First-principles data

monoclinic ZrO2(-111), hydroxylated (4.5 bridging OH per nm²), reaction [C5H13O2Si]* + HfCl4 → Cl* + [C5H13O2Si]HfCl3* at a full inhibitor layer of trimethoxy(propyl)silane (bound by Si(nPr)(OMe)3 + H* → SiC5H13O2* + CH4O; 2.3 per nm²), at a gas pressure of 10 Pa, in a 1.33 nm² simulation cell; transition-state theory on HSE06-D3(BJ)//r2SCAN+rVV10 (remark: not checked against measurements; from a constrained structure, not a true saddle; in the adsorbed product the ligand only bridges to the surface; other bonds change too; the constraint may raise the top; the product can fall back, so it assumes a further step that takes 1 s; with estimated vibrations); lg(r_net / s⁻¹) per site, competing pathways excluded, T = 150 °C -8.2; lg(r_net / s⁻¹) per site, competing pathways excluded, T = 250 °C -9.4; lg(r_net / s⁻¹) per site, competing pathways excluded, T = 350 °C -10.1
Al-substituted polar orthorhombic HfO2 with Al on 18.8% of cation sites and 4.69% of the O sites vacant to compensate it, fully relaxed, single Hf26Al6O61 SQS; r2SCAN+rVV10 (remark: not checked against measurements; the polar phase is strongly distorted; uncertain, as one strain is very soft); BH 158 GPa; Hill average of the shear modulus, μH 63 GPa
bare TiN(100), reaction PhNMe2 → C8H10N* + H* (by C-H scission, on the surface's metal atoms; PhNMe2 = N,N-dimethylaniline), 1.16 nm² cell, gas at 10 Pa; transition-state theory on r2SCAN+rVV10 (remark: this method missed its lab check on sticking probabilities); Arrhenius activation energy Ea with the adsorbed state as initial state, T = 250 °C 1.46 eV; log10 of the first-order pre-exponential factor for reaction of the adsorbed species in s⁻¹ at 250 °C 12.6; decadic logarithm of the rate coefficient in s⁻¹ for reaction out of the adsorbed state at 250 °C -1.5; log10 of the rate constant of the reverse reaction in s⁻¹ at 250 °C 6.2; log10 of the fraction of impinging molecules that react at 250 °C -7.2
amorphous InGaZnO4 of low density (5.24 g/cm³), O atom (bonded to 2 Ga and 1 Zn; 3.39 Å from the defect) at interstitial H (charge +1; as a hydroxyl; nearest metals Ga at 2.4 Å, Ga at 2.5 Å, Zn at 2.9 Å, Zn at 3.1 Å and Ga at 3.2 Å); LAK on r2SCAN geometries (remark: such values missed their lab check; a learned potential made the glass); ¹⁷O quadrupole coupling constant (C_Q) 4.11 MHz
rock-salt tantalum carbide in Fm-3m, #225, B-for-C substitution; r2SCAN meta-GGA (remark: not checked against measurements); elastic dipole P, with Pij = P δij (positive for expansion of the host) 3.7 eV
vacant Si site near the boundary between Si3N4 and a Si(001) substrate, 5.5 Å from interface 2 into the Si, bonded to 4 Si atoms; HSE06 hybrid DFT (remark: one site in one model; this method missed its lab check); effective correlation energy U for defect charge q = -1 0.23 eV
monoanion [AsO2(HO2)(OH)]⁻ in water solution, tetrahedral, singlet, ligand bound by 1 O, protonated at O; ligand, in any protonation state: peroxide; ωB97M-V/SMD//B3LYP-D4 with no outer waters; HOMO energy level (E_HOMO) -10.378 eV; LUMO level (possibly a diffuse orbital) 0.770 eV; solvation free energy (continuum model) -319.0 kJ/mol; dipole moment relative to the centre of mass 7.51 D
conversion of [Ru(H2O)6]²⁺ to [Ru(C2H7NO)(H2O)4]²⁺ in water with uptake of one C2H7NO and loss of 2 H2O, ligand, in any protonation state: ethanolamine; PBE0-D3(BJ)/SMD//B3LYP-D4 with 12 explicit outer waters (remark: the same calculation in ωB97M-V/SMD missed its lab check; the method's mean absolute error on like measurements is 2.2 log units; a structure keeps a stray imaginary mode); log10 K_assoc at T = 25 °C 11.0
Pca2_1 HfO2 (011) slab in vacuum (8 cation layers), polarization along c, 1 Cl⁻ adsorbed on the positive surface and 1 H⁺ on the negative surface per 37 Å² cell; r2SCAN+rVV10 (remark: not checked against measurements); effective CN in cation plane 7, counted from the surface toward which the polarization points 6.9; effective CN in cation plane 8, counted from the surface toward which the polarization points 5.3
Ti-doped antipolar orthorhombic Pbca Hf0.5Zr0.5O2 with 3.12% of the cation sites occupied by Ti, fully relaxed, single Zr16Hf15TiO64 SQS; r2SCAN meta-GGA (remark: not checked against measurements); shortest axis of the pseudocubic unit cell 5.016 angstrom; intermediate pseudocubic lattice constant 5.073 angstrom; longest pseudocubic lattice constant 5.242 angstrom
oxygen vacancy (V_O) close to the interface between amorphous SiO2 and amorphous InGaZnO4, 6.3 Å into the amorphous InGaZnO4 from interface 2, total charge 0, reaction: the O vacancy + H2 → 2 H on its cations; r2SCAN meta-GGA (remark: one path at one site in one model; the products have a lower arrangement; not checked against measurements); energy of the reaction-path end point relative to the neutral site and H2 at infinite separation 0.51 eV
Ti(CH3C(CH2)CH3)Br3 on Al-terminated Al3Ti(110); r2SCAN+rVV10//rev-vdW-DF2 (remark: the same calculation in rev-vdW-DF2 missed its lab check; some starts fell apart, so it may be short-lived); ΔE_form (ref. Ti(s), HBr(g), CH4(g), H2(g)) -2.73 eV
SiO2 (amorphous, dried, strained and exposed Si, free OH: 1.4/nm²), Si atom (bonded to 3 O and C, and to O of the surface) of intact adsorbed Si(nPr)(OMe)3, adsorbed at an areal density of 0.69/nm²; r2SCAN+rVV10 (remark: one small patch, and a learned potential made the glass; the surface is metastable, as it has a lower form); length of the shortest silicon–oxygen bond 1.63 angstrom; max. Si-O bond distance 1.92 angstrom; silicon–carbon bond length 1.85 angstrom; adsorbate–substrate bond distance d(Si–O) 1.70 angstrom; height h above the top non-H atom of the adsorbate-free slab 1.0 angstrom
cubic yttria, Bi-for-Y substitution, Wyckoff 8a site, 6-fold coordinated by O, mean neighbour distance 2.28 Å; r2SCAN with HSE06 band edges (remark: such peaks were too low in GaN); free-to-bound emission peak (radiative electron capture, initial q = +2) 2.67 eV
TiSi2 in Cmcm, Si on Ti's site; LAK + defect scattering theory (remark: not checked against measurements); isotropic average of the dilute-limit defect resistivity per at.% 41.9 μΩ cm per at.%
borophosphosilicate glass with three B and two P to 14 Si (modelled as Si28B6P4O75), reaction P=O + HF → P(F)-OH of one molecule with one P=O bond, at one 1.45 Å bond picked for a low transition state, with the attacked P bonded to 4 O, and the double bond's O to 1 P; PBE0-D3(BJ) on r2SCAN+rVV10 geometries (remark: the glass is a bond-switching model; the highest of 2 saddles; a higher saddle may lie on the way); calculated supercell bandgap at the Γ point in the transition state 7.73 eV
polar orthorhombic (Pca21) ZrO2 with Sc on 3.12% of the cation sites and F on 1.56% of the anion sites, stress-free, one quasi-random Zr31ScO63F cell; r2SCAN meta-GGA; tr(ε^S)/3 (static, relative) 25.4; static dielectric constant for E ∥ a (long axis), clamped cell 21.6; ε22^S (static) 27.3; low-frequency dielectric constant along [001], the polar axis, at constant strain 27.2
substrate-free 1L-GaS with one adsorbed K atom; HSE06 hybrid DFT (remark: such sites, shapes and spins missed their lab check); net spin magnetic moment (q = +1) 0.0 μB; dNN(K–S), q = +1 3.28 angstrom; Δz of K above the outermost atomic plane (q = +1) 2.54 angstrom; Bader net charge on potassium in charge state +1 0.92 e; net spin magnetic moment (q = 0) 1 μB; dNN(K–S), q = 0 3.12 angstrom
polar orthorhombic (Pca21) Hf0.5Zr0.5O2 with Ti on 6.25% of the cation sites, (111) film at -2% biaxial strain, one quasi-random Hf15Zr15Ti2O64 cell, uniform polarization reversal with oxygen crossing the cation planes, through Pbcm; r2SCAN meta-GGA (remark: not checked against measurements); ferroelectric switching barrier 130.6 meV per formula unit; ΔE between final and initial polarization states, E_final − E_initial, with dopants kept on their original sites -2.5 meV per formula unit; spontaneous polarisation along c, taken as half the switched charge 67.5 μC/cm²
gas-phase dissociation Al(OEt)2⁺ (rearranged) → Al(OEt)⁺ + OEt; ωB97M-V//ωB97X-D3(BJ) (remark: not checked against measurements; a structure keeps a stray imaginary mode); dissociation energy at 0 K 4.69 eV
wurtzite gallium nitride, defect pair of a vacant Ga site and a Si-for-Ga substitution, charge +1, spin 3/2, about C1 symmetry, nucleus: Ga with 4 N at 1.92 to 1.98 Å, 4.75 Å from the atom with the most spin; HSE06 hybrid DFT (remark: a state with opposed spins is lower; the ground state is unsure; the isotropic part lacks core polarization); isotropic hf interaction constant a of ⁶⁹Ga -35.1 MHz; axial hyperfine coupling constant b of ⁶⁹Ga (with A∥ = a + 2b) 0.28 MHz
reaction Ir(acac)(CO)2* → Ir(CH3C(O)CC(CH3)O)(CO)2* + H* on Ir(111), acac: acetylacetonate; harmonic transition-state theory on RPBE//rev-vdW-DF2; log10 of the forward rate constant in s⁻¹ at 200 °C -2.5; log10 of the forward rate constant in s⁻¹ at 300 °C 0.1; log10 of the forward rate constant in s⁻¹ at 400 °C 1.9; log₁₀(k_−1/s⁻¹), reverse step, per site with θ = 1 for each reacting adsorbate, T = 300 °C 2.6; log10 of the reaction probability per incident gas molecule at 300 °C -10.3
gas-phase electron-impact dissociative ionization SiFBrI2 + e⁻ → Br⁺ + SiFI2 + 2e⁻; CCSD(T)//ωB97X-D3(BJ) (remark: not checked against measurements); thermochemical threshold Eth(0 K) 15.45 eV
clean Ru(0001), reaction HfCl4 → HfCl3* + Cl* at a full inhibitor layer of diethyl disulfide (bound by Et2S2 → 2 C2H5S*; 2.5 per nm²), less one molecule per cell,, at a gas pressure of 10 Pa, in a 1.57 nm² simulation cell; transition-state theory on rev-vdW-DF2//r2SCAN+rVV10 (remark: not checked against measurements; from a constrained structure, not a true saddle; the inhibitors move aside, over an unknown barrier; with estimated vibrations); Arrhenius activation energy Ea with the adsorbed state as initial state, T = 250 °C 0.29 eV; decadic logarithm of the rate coefficient in s⁻¹ for reaction out of the adsorbed state at 250 °C 10.3; log10 of the rate constant of the reverse reaction in s⁻¹ at 250 °C 10.6; log10 of the forward turnover frequency in s⁻¹ at 250 °C, neglecting the reverse reaction 4.1